Calculated properties

Crystal; System; Functional; Remark; Shortest Si–Co bond length between adsorbate and surface [Å]; Shortest adsorbate-surface Si-Si bond length [Å]; Shortest H–Si bond length between adsorbate and surface [Å]; Shortest H–Co bond length between adsorbate and surface [Å]; Largest Si-H bond length inside the adsorbate [Å]; max. Si-Si bond length (adsorbate) [Å]
adsorbed SiH3SiHSiH3 on CoSi(100) (mixed Co/Si termination, CO precoverage 3.4 nm⁻²); 1.17 nm² cell; rev-vdW-DF2; an adsorbate has partly split; 2.22; 2.56; 1.75; 1.53; 1.79; 2.90